Task: estimate the r²SCAN result for magnesium iron hydride (Mg2FeH6) in Fm-3m.
Answer: formation energy from the elements -0.32 eV per atom
In experiments on it, the formation enthalpy is -232.2 kJ/mol.

Task: estimate the r²SCAN+rVV10 result for potassium niobium selenide (KNbSe2) in P63/mmc.
Answer: formation energy from the elements -1.20 eV per atom